tetragonal (P42/nmc) ZrO₂:Sc with Sc at a cation-site fraction of 6.25% and compensating V_O at an O-site fraction of 1.56%, epitaxial constraint: polar phase (001), biaxial strain -3%, orientation of lowest energy for this phase, 1 SQS, Zr₃₀Sc₂O₆₃; r2SCAN (remark: the same calculation in r2SCAN+rVV10 missed its lab check); mean static permittivity (at fixed strain) 40.2; static permittivity normal to the film (at fixed strain, with its fourfold axis along the film's normal) 18.8; lowest principal static permittivity (at fixed strain) 18.8; middle principal static permittivity (at fixed strain) 45.3; highest principal static permittivity (at fixed strain) 56.6
elementary step CCCCHO* + O* → CCCCO* + OH* on Ru(10-11); rev-vdW-DF2; C-H distance in the transition state (breaking bond) 1.53 Å; H-O distance in the transition state (forming bond) 1.14 Å; magnitude of the transition state's imaginary frequency (rigid slab) 1169 cm-1; net Bader charge on the adsorbate in the transition state -1.58 e; zero-point correction to the forward barrier -0.19 eV